DFT (r2SCAN) gives cleavage on the (10-11) plane of tantalum nitride (TaN) (P-6m2) (WC structure, interlayer spacing of 1.59 Å at the cleavage plane before separation, one face Ta-terminated and the other N-terminated) (remark: r2SCAN probably overstates the clean faces' magnetism) a rigid-body separation energy E_sep at a crack opening of 0.15 Å of 0.290 J/m2, a rigid-body separation energy E_sep at a crack opening of 0.3 Å of 0.973 J/m2, a rigid-body separation energy E_sep at a crack opening of 0.45 Å of 1.842 J/m2, a rigid-body separation energy E_sep at a crack opening of 0.54 Å of 2.394 J/m2, a rigid-body separation energy E_sep at a crack opening of 0.6 Å of 2.762 J/m2 and a rigid-body separation energy E_sep at a crack opening of 0.8 Å of 3.942 J/m2.